[DFT (r2SCAN)] Ga8CoSc2 (P4/mmm), (101) facet, non-spin-polarized: surface energy = 1.25 J/m^2
[r2SCAN+rVV10] ScCuBaTe3 (Cmcm), (011) facet: surface energy = 0.51 J/m^2
[DFT (r2SCAN)] CrO2 (Pnma), (001) surface: surface energy = 0.77 J/m^2
[r2SCAN+rVV10] BiSnKCs (Pbcm), (001) facet (remark: perhaps lowered by a distortion): surface energy = 0.34 J/m^2
[r2SCAN+rVV10] CdTl2Br2Cl2 (I4/mmm), (110) facet (remark: may be polar): surface energy = 0.54 J/m^2
[DFT (r2SCAN)] Co8VY3 (R3m), (10-11) facet: surface energy = 1.64 J/m^2
[r2SCAN+rVV10] Sn2BeMgP4 (I-4), (121) facet: surface energy = 1.00 J/m^2
[DFT (r2SCAN)] CaZn3Ga (I4mm), (103) surface: surface energy = 0.94 J/m^2
[DFT (r2SCAN)] Zr5Si3B (P63/mcm), (10-11) facet: surface energy = 2.10 J/m^2
[DFT (r2SCAN)] Cu4Al4MoO32S7 (Cm), (20-1) facet: surface energy = 0.44 J/m^2
[r2SCAN+rVV10] BeZn3Te4 (P-43m), (331) facet: surface energy = 0.58 J/m^2
[r2SCAN+rVV10] GaCa3As3 (Pnma), (100) facet (remark: may be polar): surface energy = 1.10 J/m^2